Q: What does MACE-MPA-0 (machine-learned potential) give for Ti$_2$Ru$_2$CoCuAl$_2$ in I$\bar{4}$, tetragonal?
A: The G$_{VRH}$ is 89.29 GPa, the polycrystalline Young's modulus (Hill) is 231.5 GPa, the highest Gamma-point phonon wavenumber of the calculated cell is 361.6 cm^-1, the energy per atom referenced to the P$\bar{4}$m2-ordered phase with 100% unlike pairs is -8.930 meV atom⁻¹, the Hill-averaged Poisson ratio is 0.296 and the polycrystalline longitudinal sound velocity is 6.540 km s⁻¹.

Task: estimate the PET-OMat-S (machine-learned potential) result for ScTiPd in P$\bar{6}$2m, hexagonal.
Answer: G$_{VRH}$ 24.39 GPa, polycrystalline Young's modulus (Hill) 67.86 GPa, single-crystal elastic constant C11 130.9 GPa, single-crystal elastic constant C12 105.0 GPa, single-crystal elastic constant C13 80.35 GPa and single-crystal elastic constant C33 140.8 GPa

Q: What does PET-OMat-S (machine-learned potential) give for MgCdIn$_4$Se$_8$ in R3m, rhombohedral?
A: The G$_{VRH}$ is 13.96 GPa, the polycrystalline Young's modulus (Hill) is 38.23 GPa, the single-crystal elastic constant C11 is 79.83 GPa, the single-crystal elastic constant C12 is 38.38 GPa, the single-crystal elastic constant C13 is 30.81 GPa and the single-crystal elastic constant C33 is 79.29 GPa.

Q: What does PET-OMAD-S (machine-learned potential) give for MgGa$_2$SnN$_4$ in Pmm2, orthorhombic?
A: The G$_{VRH}$ is 74.52 GPa, the polycrystalline Young's modulus (Hill) is 190.9 GPa, the Hill-averaged Poisson ratio is 0.281, the polycrystalline longitudinal sound velocity is 6.640 km s⁻¹, the speed of sound (shear waves, polycrystal) is 3.666 km s⁻¹ and the θ$_D$^el is 521.7 K.

Q: What does GGA-PBEsol give for K$_2$MgH$_4$ in I4/mmm, tetragonal?
A: The G$_{VRH}$ is 18.53 GPa, the polycrystalline Young's modulus (Hill) is 44.40 GPa, the single-crystal elastic constant C11 is 52.30 GPa, the single-crystal elastic constant C12 is 13.55 GPa and the single-crystal elastic constant C13 is 11.49 GPa.

Q: What does MACE-MPA-0 (machine-learned potential) give for NaO$_2$I in C2/c, monoclinic?
A: The G$_{VRH}$ is 12.20 GPa, the polycrystalline Young's modulus (Hill) is 31.11 GPa, the Hill-averaged Poisson ratio is 0.275, the polycrystalline longitudinal sound velocity is 3.093 km s⁻¹, the speed of sound (shear waves, polycrystal) is 1.723 km s⁻¹ and the θ$_D$^el is 216.4 K.

Q: What does EAM (force field) give for Pd$_5$Al in Pmmn, orthorhombic?
A: The G$_{VRH}$ is 43.73 GPa, the polycrystalline Young's modulus (Hill) is 120.3 GPa, the Hill-averaged Poisson ratio is 0.376, the polycrystalline longitudinal sound velocity is 4.617 km s⁻¹, the speed of sound (shear waves, polycrystal) is 2.060 km s⁻¹ and the θ$_D$^el is 280.5 K.

Q: What does GGA-PBEsol give for SrNi$_2$O$_6$ in P$\bar{3}$1m, trigonal?
A: The G$_{VRH}$ is 38.22 GPa, the polycrystalline Young's modulus (Hill) is 102.7 GPa, the single-crystal elastic constant C11 is 184.5 GPa, the single-crystal elastic constant C12 is 101.8 GPa, the single-crystal elastic constant C13 is 77.41 GPa and the single-crystal elastic constant C33 is 129.3 GPa.

Q: What does MACE-MPA-0 (machine-learned potential) give for Hf$_4$Fe$_3$Pt in P4/mmm, tetragonal?
A: The G$_{VRH}$ is 48.68 GPa, the polycrystalline Young's modulus (Hill) is 130.3 GPa, the single-crystal elastic constant C11 is 203.6 GPa, the single-crystal elastic constant C12 is 74.75 GPa, the single-crystal elastic constant C13 is 119.0 GPa and the single-crystal elastic constant C33 is 175.6 GPa.

Q: What does SevenNet-l3i5 (machine-learned potential) give for TiNi$_3$ in Pmmn, orthorhombic?
A: The G$_{VRH}$ is 56.62 GPa, the polycrystalline Young's modulus (Hill) is 156.1 GPa, the Hill-averaged Poisson ratio is 0.378, the polycrystalline longitudinal sound velocity is 6.032 km s⁻¹, the speed of sound (shear waves, polycrystal) is 2.668 km s⁻¹ and the θ$_D$^el is 395.0 K.

Task: estimate the r2SCAN+rVV10 result for HfSnPt$_2$S$_8$ in P2/m, monoclinic.
Answer: G$_{VRH}$ 26.93 GPa, polycrystalline Young's modulus (Hill) 66.68 GPa and Hill-averaged Poisson ratio 0.238

Q: What does SevenNet-l3i5 (machine-learned potential) give for Ir2Te in P63/mmc (on the lattice of Pt2Te)?
A: The G$_{VRH}$ is 35.26 GPa, the polycrystalline Young's modulus (Hill) is 98.60 GPa, the single-crystal elastic constant C11 is 196.9 GPa, the single-crystal elastic constant C12 is 129.2 GPa, the single-crystal elastic constant C13 is 146.7 GPa and the single-crystal elastic constant C33 is 228.2 GPa.